First-principles data

Q: What does PET-MAD-S 1.6 (machine-learned potential) give for Y6C2N(010) surface (No. 12) (5.3 Å film)?
A: The surface energy is 1.40 J/m2.

Task: estimate the r²SCAN+SOC result for CuPd3Pt2(101) surface (No. 123) (10.7 Å film) (remark: doubtful: it includes the strain energy of another functional's geometry).
Answer: surface energy 1.84 J/m2

Task: estimate the PBEsol result for InZnCsCl6(11-20) surface (No. 149) (9.7 Å film).
Answer: surface energy 0.13 J/m2

Task: estimate the r2SCAN result for the (001) surface of Ni5SnAs2 (Immm) (16.7 Å film).
Answer: surface energy 1.18 J/m2

Task: estimate the r²SCAN+rVV10 result for SnSe(100) surface (No. 87) (11.4 Å film) (remark: doubtful: it includes the strain energy of another functional's geometry).
Answer: surface energy 0.14 J/m2

Q: What does SevenNet-0 (machine-learned potential) give for the (10-10) surface of delafossite CuGaO2 (R-3m) (6.9 Å film)?
A: The surface energy is 1.42 J/m2.

Task: estimate the r2SCAN result for Sc6AsS5(010) surface (No. 12) (5.5 Å film).
Answer: surface energy 1.13 J/m2

Q: What does SOGGA give for Ni2NpGe2(100) surface (No. 139) (4.0 Å film) (remark: not the ground state; doubtful: it includes the strain energy of another functional's geometry)?
A: The surface energy is 1.73 J/m2.

Task: estimate the HSE12+SOC result for Al4Rh3(0001) surface (No. 166) (6.7 Å film) (remark: doubtful: it includes the strain energy of another functional's geometry).
Answer: surface energy 1.66 J/m2

Q: What does r²SCAN+D3(BJ) give for TaGaO4(010) surface (No. 60) (11.6 Å film)?
A: The surface energy is 1.47 J/m2.

Q: What does r²SCAN+rVV10 give for CuRh3Mg4(100) surface (No. 139) (4.4 Å film) (remark: doubtful: it includes the strain energy of another functional's geometry)?
A: The surface energy is 1.62 J/m2.

Task: estimate the r2SCAN result for the (100) surface of RbAgInCl6 (C2) (13.8 Å film).
Answer: surface energy 0.14 J/m2

Q: What does LDA give for Al2Zn3Cu4(10-10) surface (No. 164) (10.8 Å film) (remark: doubtful: it includes the strain energy of another functional's geometry)?
A: The surface energy is 1.46 J/m2.

Q: What does SevenNet-l3i5 (machine-learned potential) give for FeRu2Nb(110) surface (No. 123) (6.6 Å film)?
A: The surface energy is 1.90 J/m2.

Q: What does HSE06 give for ZnCaSrAs2(100) surface (No. 36) (8.5 Å film)?
A: The surface energy is 0.94 J/m2.

Task: estimate the SOGGA result for the (110) surface of Ti2CoZn (P4/mmm) (10.6 Å film) (remark: doubtful: it includes the strain energy of another functional's geometry).
Answer: surface energy 2.11 J/m2